Q: What does hybrid DFT (HSE06) give for a (110)-oriented surface of CuAg₉ (No. 123) (t_film = 8.1 Å)?
A: The density of states within about 0.2 eV of the Fermi level is 0.240 states/eV per atom.